[GGA-PBEsol] tetragonal YRuZn2 (I4/mmm, no. 139): density of states within about 0.4 eV of the Fermi level = 0.367 states/eV per atom
[GGA-PBEsol] orthorhombic IrCuAl2 (Cmme, no. 67), Cd dopant on an Ir site, 1 in every 8 substituted: density of states within about 0.4 eV of the Fermi level = 0.237 states/eV per atom
[GGA-PBEsol] tetragonal Hf3ZrC2N2 (P4mm, no. 99), P dopant on a C site (next to 5 Hf and 1 Zr), 1 in every 8 substituted: substitution energy = 1.5 eV
[GGA-PBEsol] Ti2Ta4Nb (P-1), (010) surface, 18.3 Å film: surface energy = 2.6 J/m²
[DFT-LDA] (10-10)-oriented hexagonal Ca3STe2 surface (P63/mmc, no. 194), 3.7 Å thick film: calculated band gap = 0.6 eV
[HSE06 hybrid DFT] trigonal Pb6S3Se2Te (P-3m1, no. 164), neutral missing Se atom, supercell of 36 atoms: mean outward shift of the defect site's first shell of neighbours = -0.133 Å, largest shift of a host atom = 0.330 Å
[DD-RSH-CAM] hexagonal InGaO3 (P63/mmc): calculated widest gap near the Fermi level = 4.630 eV, calculated gap between filled and empty levels = 4.630 eV; vs measured: InGaO3 (β-Ga2O3 type, C2/m): band gap = 3.3 eV (approximate)
[AM05] tetragonal Mg4Au5Cu (P4/mmm, no. 123): density of states within about 0.4 eV of the Fermi level = 0.276 states/eV per atom
[HSE06 hybrid DFT] monoclinic HfSi2 (C2/c, no. 15), In dopant on a Hf site, 1 in every 10 substituted: substitution energy = 5.1 eV
[r2SCAN meta-GGA] monoclinic Sc2C3N6 (C2/m, no. 12): density = 2.885 g/cm³, mean distance to the nearest neighbour = 1.398 Å, lattice constant a = 13.64 Å, lattice constant b = 3.512 Å, lattice constant c = 5.072 Å, β of the conventional cell = 95.80 °
[HSE06 hybrid DFT] TaNb2Mn3 (P4/mmm), (110) surface, 6.4 Å film: density of states within about 0.2 eV of the Fermi level = 0.509 states/eV per atom, spin polarisation near the Fermi level = -20.81 %, largest spin moment on one atom = 3.635 μB
[HISS] (10-10)-oriented trigonal Fe5Sn surface (P-3m1, no. 164), 10.6 Å thick film: density of states within about 0.2 eV of the Fermi level = 0.237 states/eV per atom, spin polarisation near the Fermi level = 13.28 %, largest spin moment on one atom = 3.099 μB
[HSE06 hybrid DFT] NaScS2 (R-3m), As substituting for S, 1 in 14 (remark: doubtful: a hybrid seldom loses a moment, so this one has probably kept a false state from its start): calculated widest gap near the Fermi level = 2.084 eV, calculated gap between filled and empty levels = 0.000 eV, net spin moment of the cell = 0.000 μB, largest spin moment on one atom = 0.000 μB
[MACE-MPA-0 (machine-learned potential)] cubic Ru4Cu3O12 (Im-3, no. 204), S dopant on an O site, 1 in every 24 substituted: substitution energy = 2.0 eV
[OFR2] tetragonal CoPtNi2 (I-4m2, no. 119), neutral N at an interstitial site, supercell of 32 atoms: density of states within about 0.4 eV of the Fermi level = 1.174 states/eV per atom, spin polarisation near the Fermi level = -51.42 %, largest spin moment on one atom = 1.873 μB
[r2SCAN-L] Sc2BiSbS4 (C2): density of states within about 0.4 eV of the Fermi level = 0.145 states/eV per atom